{"compound": "Nb5Ir", "space_group": "Cmmm", "method": "r2SCAN", "plasma energy ħω_p [eV]": 5.56, "root-mean-square Fermi velocity [×10⁵ m/s]": 6.21, "resistivity–mean free path product (ρλ) [×10⁻¹⁶ Ω m²]": 10.9, "ωp,min [eV]": 4.53, "maximum plasma energy ħω_p [eV]": 6.30, "ρλ product along the best axis [×10⁻¹⁶ Ω m²]": 8.47}
{"compound": "NiPu", "space_group": "Cmcm", "method": "r2SCAN", "plasma energy ħω_p [eV]": 4.01, "root-mean-square Fermi velocity [×10⁵ m/s]": 2.82, "resistivity–mean free path product (ρλ) [×10⁻¹⁶ Ω m²]": 11.1, "ωp,min [eV]": 3.50, "maximum plasma energy ħω_p [eV]": 4.30, "ρλ product along the best axis [×10⁻¹⁶ Ω m²]": 10.2}